Computed values

Crystal, Symmetry, Case, Method, Result
CdMnGeO4, "Imma, No. 74", -, MACE-MPA-0 (machine-learned potential), volume 12.7 Å³/atom
Pb2SnGe, P-4m2, -1% uniaxial strain along [110], GGA-PBEsol, "density of states within about 0.2 eV of the Fermi level 0.202 states/eV per atom; mean Fermi velocity 6.908 10⁵ m/s; energy relative to the unstrained cell 0.258 meV/atom; uniaxial stress, positive in tension -0.238 GPa"